* gaseous ReF, name: rhenium monofluoride: binary-encounter-Bethe (BEB) theory on G0W0 levels//ωB97X-D3(BJ) (remark: not checked against measurements; a ground state's spin is unsure) total electron ionization cross section at 50 eV 7.35 Å², total electron ionization cross section at 70 eV 7.60 Å², total electron ionization cross section at 100 eV 7.38 Å², total electron ionization cross section at 200 eV 5.98 Å², total electron ionization cross section at 500 eV 3.62 Å², total electron ionization cross section at 1000 eV 2.22 Å²